Calculated properties

With ωB97M-V/C-PCM//B3LYP-D4, we obtain for water attack on cluster-modeled InP (In(OH)2(H2O)-PH2) with In-P bond rupture in aqueous solution (4 extra explicit H2O, pure water, hydrolysis reaction) (remark: this method missed its lab check; the change with temperature is unreliable; the metal has fewer neighbors than in many solids, so may react far more easily than its film; the metal may hold too few waters; ωB97M-V's barriers on metals are below measured ones) a log10 of the Eyring rate per bond in s⁻¹ (80 °C, in pure water) of -3.4 and a log10 of the Eyring rate per bond in s⁻¹ (160 °C, in pure water) of -1.0.
With r2SCAN-D4/SMD//B3LYP-D4, we obtain for the reaction of H3O⁺(aq) with the GeO2 model cluster Ge(OGeH3)2(OH)-OGeH3 that hydrolyzes the Ge–O bond (plus 3 explicit H2O, etchant conc. 1 M, proceeding associatively) (remark: this method missed its lab check; the change with temperature is unreliable; probably too high, as the hydronium must stay beside the bond) a log10 of the Eyring rate per bond in s⁻¹ (80 °C, 1 mol/L of etchant) of 5.2 and a log10 of the Eyring rate per bond in s⁻¹ (160 °C, 1 mol/L of etchant) of 4.6.
With LC-ωPBE-D3(BJ)/SMD//B3LYP-D4, we obtain for the aqueous cleavage of the Si-N bond of SiF3-N(CH3)SiH3 (a cluster model of SiCN) by OH⁻ (3 further explicit waters, etchant at 1 mol/L, associative path) (remark: this method missed its lab check; the change with temperature is unreliable; ωB97M-V's Si-N barriers are far below those from measured etch rates) a log10 of the Eyring rate per bond in s⁻¹ (80 °C, 1 mol/L of etchant) of 5.1.